Calculated properties

gaseous Sn(OMe)4, name: tetramethoxotin by B2GP-PLYP-D3(BJ)//ωB97X-D3(BJ) (remark: not checked against measurements) → vertical ionization energy 10.29 eV, IE_ad 9.33 eV, adiabatic electron affinity (EA_a) 1.09 eV, vertical photodetachment energy of the anion 2.48 eV
gaseous GeMe(OH), name: hydroxo(methyl)germanium by B2GP-PLYP-D3(BJ)//ωB97X-D3(BJ) (remark: not checked against measurements) → vertical ionization energy 8.73 eV, IE_ad 8.40 eV, vertical electron affinity (VEA) 0.09 eV, adiabatic electron affinity (EA_a) 0.25 eV, vertical photodetachment energy of the anion 0.33 eV
gaseous Fe(CO)4(PH3), name: tetracarbonyl(phosphine)iron by PBE0-D3(BJ)//ωB97X-D3(BJ) (remark: not checked against measurements; the double hybrid and the other functionals disagree) → vertical ionization energy 7.91 eV, IE_ad 7.07 eV, AEA to a weakly bound anionic complex of fragments 1.03 eV
gaseous Ir(PF3)2, name: bis(trifluorophosphine)iridium by ωB97M-V//ωB97X-D3(BJ) (remark: not checked against measurements) → vertical ionization energy 8.17 eV, IE_ad 7.51 eV, vertical electron affinity (VEA) 1.93 eV, adiabatic electron affinity (EA_a) 2.67 eV, vertical photodetachment energy of the anion 3.16 eV
gaseous TiCl2(NEt2), name: dichloro(diethylamido)titanium by PBE0-D3(BJ)//ωB97X-D3(BJ) (remark: not checked against measurements) → vertical ionization energy 7.63 eV, adiabatic ionisation energy to the rearranged cation 7.22 eV, vertical electron affinity (VEA) 0.77 eV, adiabatic electron affinity (EA_a) 1.24 eV, vertical photodetachment energy of the anion 1.70 eV
gaseous CH2FCH=CH2, name: 3-fluoropropene by B2GP-PLYP-D3(BJ)//ωB97X-D3(BJ) → vertical ionization energy 10.20 eV, IE_ad 9.87 eV
gaseous GeMeI3, name: triiodo(methyl)germane by PBE0-D3(BJ)//ωB97X-D3(BJ) (remark: not checked against measurements) → vertical ionization energy 8.96 eV, adiabatic ionisation energy to the rearranged cation 8.79 eV, adiabatic electron affinity (EA_a) 2.04 eV
gaseous Ni(CO)4, name: tetracarbonylnickel by r2SCAN-D4//ωB97X-D3(BJ) (remark: not checked against measurements; the double hybrid and the other functionals disagree) → vertical ionization energy 9.11 eV
gaseous SiH(NMe2)2, name: bis(dimethylamido)hydridosilicon by r2SCAN-D4//ωB97X-D3(BJ) (remark: not checked against measurements) → vertical ionization energy 6.62 eV, IE_ad 5.54 eV, vertical electron affinity (VEA) 0.12 eV, adiabatic electron affinity (EA_a) 0.87 eV, vertical photodetachment energy of the anion 1.76 eV
gaseous HfF(NH3), name: amminefluorohafnium by B2GP-PLYP-D3(BJ)//ωB97X-D3(BJ) (remark: not checked against measurements) → vertical ionization energy 5.95 eV, IE_ad 5.94 eV, vertical electron affinity (VEA) 0.07 eV
gaseous IrCl(CO), name: carbonylchloroiridium by CCSD(T)//ωB97X-D3(BJ) (remark: not checked against measurements) → vertical ionization energy 9.79 eV, IE_ad 9.20 eV, vertical electron affinity (VEA) 3.22 eV, adiabatic electron affinity (EA_a) 3.39 eV, vertical photodetachment energy of the anion 3.49 eV
gaseous Co(CO)2(NO)(OH2), name: aquadicarbonyl(nitrosyl)cobalt by ωB97M-V//ωB97X-D3(BJ) (remark: not checked against measurements; spin-contaminated) → vertical ionization energy 7.88 eV, IE_ad 6.70 eV, AEA to a weakly bound anionic complex of fragments 1.38 eV, VDE (anion optimizes to a loose complex of fragments) 2.37 eV
gaseous ZnH(OH), name: hydrido(hydroxo)zinc by CCSD(T)//ωB97X-D3(BJ) (remark: not checked against measurements) → vertical ionization energy 11.04 eV, IE_ad 10.72 eV
gaseous CrS, name: chromium monosulfide by ωB97M-V//ωB97X-D3(BJ) (remark: not checked against measurements; spin-contaminated) → vertical ionization energy 7.66 eV, IE_ad 7.65 eV, vertical electron affinity (VEA) 1.66 eV, adiabatic electron affinity (EA_a) 1.66 eV, vertical photodetachment energy of the anion 1.67 eV
gaseous SiClBr, name: bromochlorosilylene by PBE0-D3(BJ)//ωB97X-D3(BJ) → vertical ionization energy 9.70 eV, IE_ad 9.27 eV
gaseous TeI2, name: tellurium diiodide by PBE0-D3(BJ)//ωB97X-D3(BJ) (remark: not checked against measurements) → vertical ionization energy 8.04 eV, IE_ad 8.08 eV, adiabatic electron affinity (EA_a) 2.70 eV
gaseous Rh(OH), name: hydroxorhodium by CCSD(T)//ωB97X-D3(BJ) (remark: not checked against measurements) → vertical ionization energy 8.41 eV
gaseous CH2OH, name: hydroxymethyl radical by B2GP-PLYP-D3(BJ)//ωB97X-D3(BJ) (remark: not checked against measurements) → vertical ionization energy 8.04 eV
gaseous IrCp(SMe2), name: (cyclopentadienyl)(dimethyl sulfide)iridium by r2SCAN-D4//ωB97X-D3(BJ) (remark: not checked against measurements; a ground state's spin is unsure) → vertical ionization energy 6.11 eV, IE_ad 5.90 eV, vertical electron affinity (VEA) 0.05 eV, adiabatic electron affinity (EA_a) 0.70 eV
gaseous SnMe(NH2)2, name: diamido(methyl)tin by r2SCAN-D4//ωB97X-D3(BJ) (remark: not checked against measurements) → vertical ionization energy 7.08 eV, IE_ad 6.44 eV, vertical electron affinity (VEA) 0.96 eV, adiabatic electron affinity (EA_a) 1.68 eV, vertical photodetachment energy of the anion 2.35 eV
gaseous Ir(C5Me5)(CO)2, name: dicarbonyl(pentamethylcyclopentadienyl)iridium by r2SCAN-D4//ωB97X-D3(BJ) (remark: not checked against measurements) → vertical ionization energy 6.77 eV, IE_ad 6.67 eV
gaseous VCp2, name: bis(cyclopentadienyl)vanadium by B2GP-PLYP-D3(BJ)//ωB97X-D3(BJ) → vertical ionization energy 6.57 eV
gaseous ZnCl(NiPr2), name: chloro(diisopropylamido)zinc by ωB97M-V//ωB97X-D3(BJ) (remark: not checked against measurements) → vertical ionization energy 7.77 eV, IE_ad 7.53 eV, adiabatic electron affinity (EA_a) 0.39 eV, vertical photodetachment energy of the anion 1.64 eV
gaseous GaMeBr, name: bromo(methyl)gallium by ωB97M-V//ωB97X-D3(BJ) (remark: not checked against measurements) → vertical ionization energy 7.98 eV, IE_ad 6.85 eV, vertical electron affinity (VEA) 1.45 eV, adiabatic electron affinity (EA_a) 2.00 eV, vertical photodetachment energy of the anion 2.39 eV